DFT results

YTeH (P-6m2, #187), uniaxial ε_[0001] = -3.6%, ε<sub>⊥</sub> = 0; hybrid DFT (HSE06); calculated band gap E<sub>g</sub>: 1.9 eV
CaRh2AlSi (I4mm), at 5 GPa; DFT (LDA); calculated band gap E<sub>g</sub>: 0.0 eV